First-principles data

Task: estimate the r²SCAN result for cubic Ba2SrRuO6 [Fm-3m].
Answer: Ba 5d partial density of states at the Fermi level per eV per Ba atom 0.14, Sr 4d partial density of states at the Fermi level per eV per Sr atom 0.064, Ru 4d partial density of states at the Fermi level per eV per Ru atom 2.50 and O 2p partial density of states at the Fermi level per eV per O atom 0.56